Compound & Space group & Theory & Remark & Bulk over shear modulus & Longitudinal sound speed [km/s] & Transverse sound speed [km/s] & Mean sound speed [km/s] & Debye temperature [K] & Minimum lattice thermal conductivity [W/(m K)] \\
\hline
BiK3As6Se12 & #147 & r2SCAN+rVV10 & - & 1.63 & 2.77 & 1.61 & 1.79 & 174 & 0.36 \\
pseudo-hollandite Cr5TlS8 & - & r2SCAN meta-GGA & - & 1.64 & 4.99 & 2.90 & 3.22 & 362 & 0.86 \\
ZnHfSc & #107 & r2SCAN meta-GGA & metallic, and in good metals electrons carry most of the heat & 1.80 & 4.44 & 2.51 & 2.79 & 306 & 0.72 \\
BaF3 & #166 & r2SCAN meta-GGA & - & 2.46 & 4.47 & 2.30 & 2.57 & 310 & 0.83 \\
Cu4CaAs2 & #166 & r2SCAN meta-GGA & metallic, and in good metals electrons carry most of the heat & 4.09 & 4.24 & 1.82 & 2.06 & 244 & 0.69 \\
PtSrTeO6 & #149 & r2SCAN meta-GGA & - & 2.25 & 5.11 & 2.70 & 3.02 & 371 & 1.0 \\
Ga3ZnCu12 & #123 & r2SCAN meta-GGA & metallic, and in good metals electrons carry most of the heat & 3.35 & 4.83 & 2.23 & 2.52 & 326 & 0.98 \\
CsBrF6 & R-3 & r2SCAN meta-GGA & - & 2.29 & 2.42 & 1.27 & 1.42 & 161 & 0.40 \\